| crystal | space group | system | functional | remark | surface energy [J/m²] |
|---|---|---|---|---|---|
| tetragonal ordered Hf0.5Ti0.5O2 (110) surface | I4_1md, No. 109 | t_film = 9.4 Å | PBEsol+U | doubtful: it includes the strain energy of another functional's geometry | 1.08 |
| Mg2SnSiN4 | I-4 | (100) surface, 4.7 Å film | PBE | doubtful: it includes the strain energy of another functional's geometry | 1.49 |